Calculated properties

Task: estimate the HSE06 hybrid DFT result for interstitial Ir in diamond cubic Si [Fd-3m] (net spin 1 μB at charge 0 and 0 μB at charge -1).
Answer: acceptor ionization energy (0/-1) 0.63 eV and (0/-1) charge transition level below the CBM 0.51 eV

Q: What does DFT (PBEsol) give for CaTiO3 (perovskite, 8 f.u. cell, 3 Sn in place of Ti) (one quasi-random cell, stress-free, space group P1, pseudocubic axes a ≤ b ≤ c) (remark: the same calculation in PBEsol on the r2SCAN+rVV10 structure missed its lab check)?
A: The high-frequency dielectric constant along a is 5.27, the optical dielectric constant along the b axis is 5.28 and the ε∞ (E ∥ c) is 5.19.

Task: estimate the DFT-LDA result for an antiparallel bilayer of boron phosphide on MoS2 sliding from AbA Ba to AbA Cb stacking (sites lettered from the bottom, anions in capitals, strained to a common lattice) (remark: not checked against measurements).
Answer: peak interlayer shear stress (out of AbA Cb stacking) 689 MPa

Q: What does PBEsol on HSE06 geometries give for the O_i–H_i pair in A-La2O3 (charge 0, spin 1/2, about Cs symmetry, nucleus: O with 4 La at 2.35 to 2.50 Å, 2.7 Å from the atom with the most spin) (remark: this charge is never the stable one)?
A: The isotropic ¹⁷O HFCC is -1.72 MHz, the axial component of the ¹⁷O hyperfine tensor, (A∥ − A_iso)/2 is -4.03 MHz, the quadrupolar coupling constant χ of oxygen-17 is -1.11 MHz and the spin density integrated over the atom's Voronoi cell is 0.025 electrons.

Q: What does r2SCAN meta-GGA give for an O atom (bonded to 2 In and 1 Ga; 2.73 Å from the defect) at an O vacancy (charge 0; the missing O was bonded to 2 In and 1 Ga; nearest metals Ga at 1.6 Å, In at 1.9 Å, In at 2.4 Å, Ga at 3.0 Å and Ga at 3.4 Å) in a-In-Ga-O (cation ratio In:Ga = 1:2) (remark: such values missed their lab check; a learned potential made the glass)?
A: The oxygen-17 quadrupolar coupling C_Q is 6.42 MHz and the EFG asymmetry parameter η is 0.12.

Q: What does HSE06-D3(BJ)//r²SCAN+rVV10 give for the etch step (*O)2SiF2 + PF3(g) → (*O)SiF3 + *OPF2 (PF3 breaking the Si-O back bond; once the site has reacted with 1 HF) on α-cristobalite SiO2(101) slab terminated by 4.9 single Si–OH groups per nm² of surface (1.63 nm² cell) (remark: not checked against measurements)?
A: The binding energy of the reactant to the surface (negative if bound) is -0.30 eV, the product energy minus the sum of the isolated reactant energies is 0.43 eV and the E(product) − E(separated reactants) at the best site found is 0.15 eV.

Q: What does LAK on r²SCAN geometries give for Si3Ge (space group P-4m2) with 12.5% of the Ge atoms replaced by Al (1.5×10²¹ cm⁻³) (ordered alloy, periodic array of neutral dopants, at the undoped r2SCAN lattice, no spin-orbit coupling) (remark: not checked against measurements)?
A: The Fermi-surface band velocity as a fraction of the undoped band's, corrected for folding by the dopant superlattice is 0.97, the unfolded spectral weight at the Fermi level is 81 %, the Al-projected weight of the band at EF is 6.2 % and the replaced-atom character of the undoped band at the Fermi surface is 4.2 %.

Q: What does HSE06 on r²SCAN geometries give for an O atom (bonded to 1 In and 2 Ga; 2.74 Å from the defect) at an O vacancy holding one H (charge -1; as H on metal; the missing O was bonded to 1 In and 2 Ga; nearest metals Ga at 1.8 Å, In at 2.0 Å, Ga at 2.7 Å, Ga at 3.0 Å and Ga at 3.5 Å) in amorphous In-Ga oxide (In:Ga = 3:1) (remark: such values missed their lab check; a learned potential made the glass; it may ionize in a larger cell; metals trap two of the electrons, and in HSE06 such forms are almost never as stable as charge +1)?
A: The oxygen-17 quadrupolar coupling C_Q is 6.09 MHz.

Task: estimate the rev-vdW-DF2 result for an adsorbed layer of N,N'-dimethylacetamidinate (Me-amd) ligands on ruthenium (10-15) (1.35 nm² cell, Me-amd: N,N'-dimethylacetamidinate) (remark: not checked against measurements).
Answer: integral formation energy per adsorbate at 0.7 nm⁻² coverage, vs. CH4(g), NH3(g) and H2(g) 1.92 eV, integral formation energy per adsorbate at 1.5 nm⁻² coverage, vs. CH4(g), NH3(g) and H2(g) 2.13 eV, integral formation energy per adsorbate at 2.2 nm⁻² coverage, vs. CH4(g), NH3(g) and H2(g) 2.31 eV, integral formation energy per adsorbate at 3.0 nm⁻² coverage, vs. CH4(g), NH3(g) and H2(g) 2.40 eV and integral formation energy per adsorbate at 3.7 nm⁻² coverage, vs. CH4(g), NH3(g) and H2(g) 2.72 eV

Task: estimate the HSE06 hybrid DFT result for complex of one oxygen vacancy and 2 hydrogen atoms near the a-Al2O3/a-InGaZnO4 interface (0.7 Å into the amorphous InGaZnO4 from interface 2) (remark: one site in one model).
Answer: total spin magnetisation in charge state +2 0.00 μ_B

Q: What does scalar-relativistic r²SCAN give for the sodium–cadmium neutral-atom pair in isolation (lowest electronic state found, head-on collision, by centre-of-mass energy) (remark: not checked against measurements)?
A: The r_min(E = 1000 eV) is 0.506 Å and the r_min(E = 3000 eV) is 0.3353 Å.

Task: estimate the HSE06 hybrid DFT result for Ce-substituted Pca2₁ Hf0.5Zr0.5O2, 12.5% of cation sites (stress-free, one quasi-random Hf14Zr14Ce4O64 cell) (remark: not checked against measurements).
Answer: Hill-averaged bulk modulus 208 GPa and shear modulus G (VRH) 103 GPa